- monoclinic ZrO2 (P21/c), defect pair of an Al-for-Zr substitution and a Ca-for-Zr substitution: HSE (remark: the host may rearrange around Al_Zr–Ca_Zr(+1); a lower state of Al_Zr–Ca_Zr(+1) may be missing; shallow levels aren't counted) maximum stable charge 1 e
- monoclinic HfO2 (P21/c), Ta on Hf's site next to Y on Hf's site: HSE (remark: shallow levels aren't counted) maximum stable charge 1 e, lowest stable net charge -2 e
- diamond cubic Si (Fd-3m), B on Si's site next to interstitial C: HSE (remark: shallow levels aren't counted) maximum stable charge 1 e, lowest stable net charge -1 e
- bixbyite In2O3 (Ia-3), Ge on In's site next to N on O's site: HSE (remark: the host may rearrange around Ge_In–N_O(+5); Ge_In–N_O(+5) may not be converged; shallow levels aren't counted) maximum stable charge 5 e